Calculated properties

formula, space group, case, theory, remark, result
tetragonal InZnAg2, I4/mmm, "(100) facet, 4.1 Å film", r2SCAN, -, E_surf 0.78 J m⁻²
InGa5Al2Sb8, P1, "neutral Ga-on-Al antisite (site 1 of 2), 32-atom cell", PBEsol, -, calculated electronic gap between occupied and empty levels 0.000 eV
hexagonal ZnV4GeC2, P-6m2, "(11-20) facet, 4.4 Å film", r²SCAN+rVV10, -, electron work function 4.11 eV
hexagonal Rh6SrAs4, P-6m2, -, r²SCAN+SOC, -, density of electronic states g(E) within roughly 0.4 eV on either side of the Fermi level 0.460 states/eV per atom
monoclinic Mo3S3SeTe2, Cm, "sheet, 2 layers", LDA, doubtful, me* 0.71 m0
orthorhombic Mg2BaS3, Immm, "S-site Te (6-fold site), 1 in 27", HSE06, -, cell length a 4.106 angstrom; lattice constant b 5.226 angstrom; unit-cell edge length c 13.07 angstrom; mean dopant-site bond length (CN = 2) 2.710 angstrom; relative change in volume per atom 1.504 %
W4Ti3, -, "(0001) film, about 13 Å thick ({111} on the underlying cubic axes), with Ta for the outermost W", MS-PBEl, -, electron work function 3.67 eV
tetragonal AuFrCl3, I4/mmm, -, HSEsol, -, calculated largest energy gap near the Fermi level 1.814 eV; calculated electronic gap between occupied and empty levels 1.629 eV
tetragonal NiRhYB2C, I-4m2, "(100) facet, 5.4 Å film", TM, -, density of electronic states g(E) within roughly 0.2 eV on either side of the Fermi level 0.427 states/eV per atom
BaRu2O8, C2/m, -, r2SCAN, -, minimum distance between any two atoms 1.719 angstrom
orthorhombic Hf2N2Se, Immm, -, PBEsol, -, atomic volume 17.2 Å³/atom
monoclinic Ni2Hf6CO, C2/m, -, WC, -, density of electronic states g(E) within roughly 0.4 eV on either side of the Fermi level 0.544 states/eV per atom